Simulation summary

Zr3Mo2Co2Si2 [P4/nmm] | r2SCAN meta-GGA | mean atomic volume: 16.1 Å^3/atom
Cs2NiAs2 [P21/c] | r2SCAN meta-GGA | net magnetization: 0.07 μB per atom
Fe9Ge [C2, monoclinic], (001) face | r2SCAN meta-GGA | specific surface energy: 2.14 J/m2
Ir5SrGe3 [P4/nmm, tetragonal] | r2SCAN meta-GGA | mass density: 14.08 g/cm^3 | E_compound − E_competing phases: 169 meV per atom | cohesive energy: 5.76 eV/atom | total DOS at the Fermi energy: 0.61 per eV per atom
CoSi2Bi [P21/c] | r2SCAN+rVV10 | mass density: 7.52 g/cm^3 | E_compound − E_competing phases: 52 meV per atom | cohesive energy: 4.55 eV/atom | total DOS at the Fermi energy: 0.35 per eV per atom
MoFeRbO5 [P2_1, monoclinic] | r2SCAN meta-GGA | net magnetization: 0.00 μB per atom
NbMg2N3 [P4_2/mnm, tetragonal] | r2SCAN meta-GGA | shear modulus of elasticity: 39 GPa | elastic modulus: 104 GPa
SnZnCuCrVMg [Cm, monoclinic] | r2SCAN meta-GGA | mass density: 6.45 g/cm^3 | E_compound − E_competing phases: 68 meV per atom | cohesive energy: 3.17 eV/atom | total DOS at the Fermi energy: 0.22 per eV per atom